According to r2SCAN meta-GGA, orthorhombic Gd₂IrGe (Amm2) has an elastic shear modulus of 33 GPa and an E of 89 GPa.
At the r2SCAN meta-GGA level, monoclinic Ni₃PdZn₂B₂ (Cm) (no spin) shows an elastic shear modulus of 70 GPa and an E of 188 GPa.
At the r2SCAN meta-GGA level, orthorhombic K₂AgCuO₄ (Immm) shows an elastic shear modulus of 17 GPa and an E of 43 GPa.
According to r2SCAN meta-GGA, rhombohedral NaBiF₆ (R-3) has an elastic shear modulus of 9.1 GPa and an E of 21 GPa.
According to r2SCAN meta-GGA, hexagonal TiTaGaC (P6₃mc) has an elastic shear modulus of 102 GPa and an E of 256 GPa.
At the r2SCAN+rVV10 level, hexagonal CsZnBi (P6₃/mmc) shows an elastic shear modulus of 15.5 GPa and an E of 38.2 GPa.
According to r2SCAN+rVV10, orthorhombic Mg₂ThSe₄ (Cccm) has an elastic shear modulus of 27 GPa and an E of 70 GPa.
According to r2SCAN+U, rhombohedral NiCr₂GeO₆ (R3) has an elastic shear modulus of 118 GPa and an E of 302 GPa.
According to r2SCAN meta-GGA, tetragonal Pd₅TlAs (P4/mmm) has an elastic shear modulus of 53 GPa and an E of 142 GPa.
According to r2SCAN meta-GGA, cubic TaVW₂ (Fm-3m) has an elastic shear modulus of 63.6 GPa and an E of 176 GPa.
At the r2SCAN meta-GGA level, B11 ZrAg (P4/nmm) shows an elastic shear modulus of 51 GPa and an E of 132 GPa.
At the r2SCAN meta-GGA level, tetragonal CrNi₆Si (P4/mmm) shows an elastic shear modulus of 88 GPa and an E of 232 GPa.